Calculated properties

compound; space group; system; theory; result
ordered Sc0.5In0.5N(001) slab; I41/amd, No. 141; 9.1 Å thick layer; LAK; calculated E_g^dir 1.393 eV
Hg2As3I; C2/c; (001) surface, 4.2 Å film; DFT (PBE); "average distance from each atom to its closest neighbor 2.605 Å; z_max − z_min of the slab's atomic positions 2.499 Å; minimum distance between any two atoms 2.467 Å"